Computed values

inverse spinel dizinc stannate (P4₁22, tetragonal), calcium incorporated on the tin sublattice by r²SCAN (remark: this charge state isn't settled) => distance between Ca and its nearest neighbor O in the +1 charge state 2.20 Å, Δr(Ca) from the lattice site, q = +1 0.30 Å
disilicon dinitride oxide (Cmc2₁, orthorhombic), calcium incorporated on the silicon sublattice by HSE (remark: this charge state isn't settled) => distance between Ca and its nearest neighbor O in the +4 charge state 2.26 Å, Δr(Ca) from the lattice site, q = +4 2.90 Å, distance between Ca and its nearest neighbor O in the +2 charge state 2.07 Å, Δr(Ca) from the lattice site, q = +2 3.02 Å, distance between Ca and its nearest neighbor O in the 0 charge state 2.06 Å, Δr(Ca) from the lattice site, q = 0 1.98 Å
t-hafnium dioxide, calcium incorporated on the hafnium sublattice by r²SCAN => distance between Ca and its nearest neighbor O in the 0 charge state 2.25 Å, Δr(Ca) from the lattice site, q = 0 0.04 Å
IGZO (R3m, rhombohedral), calcium incorporated on the zinc sublattice by r²SCAN (remark: this charge state isn't settled) => distance between Ca and its nearest neighbor O in the 0 charge state 2.16 Å, Δr(Ca) from the lattice site, q = 0 0.01 Å